Simulation summary

1. Cs2NaBiCl6 (cesium sodium bismuth chloride) (space group Fm-3m), substitutional sulfur on the chlorine site, 1-in-18 replacement: DFT (r2SCAN) total spin magnetic moment of the cell 1 μ_B